CoZnK$_{2}$H$_{6}$ (P-3m1, no. 164)
functional: GGA-PBEsol
transverse speed of sound in a polycrystal: 2.598 km/s
elastic Debye temperature: 367.8 K

AgAuPbO2 (C2/c)
functional: GGA-PBEsol
transverse speed of sound in a polycrystal: 1.189 km/s
elastic Debye temperature: 154.8 K

Y2PdMn3Ga4 (P-4m2)
functional: GGA-PBEsol
transverse speed of sound in a polycrystal: 2.153 km/s
elastic Debye temperature: 277.7 K

GaAl2As3 (P3m1)
functional: r²SCAN
transverse speed of sound in a polycrystal: 3.295 km/s
elastic Debye temperature: 383.8 K

Al$_{4}$InN$_{4}$As (I-4, no. 82)
functional: GGA-PBEsol
transverse speed of sound in a polycrystal: 4.149 km/s
elastic Debye temperature: 581.5 K

Ga$_{2}$Ir$_{2}$Fe$_{2}$TiZr (I222, no. 23)
functional: PET-OMat-S (machine-learned potential)
transverse speed of sound in a polycrystal: 2.679 km/s
elastic Debye temperature: 368.4 K

Ni$_{4}$PtPd$_{2}$Mn (P4/mmm, no. 123)
functional: GGA-PBEsol
transverse speed of sound in a polycrystal: 2.744 km/s
elastic Debye temperature: 394.5 K

Ni$_{7}$PdPtFe$_{3}$ (Fmmm, no. 69), Fmmm-ordered, unlike-pair fraction 100%
functional: EAM (force field)
transverse speed of sound in a polycrystal: 2.389 km/s
elastic Debye temperature: 353.0 K

Fe7Pb (I4/mmm)
functional: GGA-PBEsol
transverse speed of sound in a polycrystal: 2.630 km/s
elastic Debye temperature: 378.6 K

GaAlCu$_{2}$SSe$_{3}$ (P1, no. 1)
functional: r²SCAN
transverse speed of sound in a polycrystal: 2.610 km/s
elastic Debye temperature: 315.6 K

Hg$_{2}$MgS$_{3}$ (Cc, no. 9)
functional: r²SCAN
transverse speed of sound in a polycrystal: 1.692 km/s
elastic Debye temperature: 194.7 K

Ga$_{3}$Cu$_{2}$NiZrSc$_{2}$ (Cm, no. 8)
functional: SevenNet-0 (machine-learned potential)
transverse speed of sound in a polycrystal: 1.642 km/s
elastic Debye temperature: 219.0 K

Cu2HgSiSeTe3 (Cc)
functional: PET-MAD-S 1.6 (machine-learned potential)
transverse speed of sound in a polycrystal: 1.562 km/s
elastic Debye temperature: 174.5 K

InLaRb$_{2}$Te$_{4}$ (P2/m, no. 10)
functional: r²SCAN
transverse speed of sound in a polycrystal: 1.631 km/s
elastic Debye temperature: 159.7 K

RhLa$_{2}$CaO$_{6}$ (R-3, no. 148)
functional: GGA-PBEsol
transverse speed of sound in a polycrystal: 2.624 km/s
elastic Debye temperature: 369.7 K

CdCu$_{2}$GeSeS$_{3}$ (P1, no. 1), P1-ordered, unlike-pair fraction 50%
functional: MACE-MPA-0 (machine-learned potential)
transverse speed of sound in a polycrystal: 2.152 km/s
elastic Debye temperature: 259.6 K

Mg2Sn2PAs3 (Pm)
functional: MACE-MPA-0 (machine-learned potential)
transverse speed of sound in a polycrystal: 1.878 km/s
elastic Debye temperature: 208.3 K

Cd2SnGeP3As (Pm)
functional: MACE-MPA-0 (machine-learned potential)
transverse speed of sound in a polycrystal: 1.757 km/s
elastic Debye temperature: 199.5 K

Al$_{4}$CoIr$_{2}$ (P4/mmm, no. 123), with the lattice vectors of Cu$_{2}$CoAl$_{4}$
functional: GGA-PBEsol
transverse speed of sound in a polycrystal: 2.846 km/s
elastic Debye temperature: 399.4 K

LuLaP$_{2}$ (Imma, no. 74)
functional: MACE-MPA-0 (machine-learned potential)
transverse speed of sound in a polycrystal: 2.900 km/s
elastic Debye temperature: 330.0 K

ordered Hf$_{0.5}$Zr$_{0.5}$Ga (P2$_{1}$/c, no. 14)
functional: PET-MAD-S 1.6 (machine-learned potential)
transverse speed of sound in a polycrystal: 2.816 km/s
elastic Debye temperature: 349.5 K

Cu$_{2}$AgCo$_{9}$ (P-1, no. 2), P-1-ordered, unlike-pair fraction 67%
functional: MACE-MPA-0 (machine-learned potential)
transverse speed of sound in a polycrystal: 2.881 km/s
elastic Debye temperature: 422.2 K

Ba10N4SeS3 (P1)
functional: r²SCAN
transverse speed of sound in a polycrystal: 1.672 km/s
elastic Debye temperature: 177.3 K

TiS$_{2}$ (Pa-3, no. 205)
functional: vdW-DF2
transverse speed of sound in a polycrystal: 3.587 km/s
elastic Debye temperature: 444.4 K
experiment: TiS2 (P-3m1): Debye temperature = 234 K (powder, calorimetric, from T^3 term, counting one atom per formula unit, low-temperature heat capacity)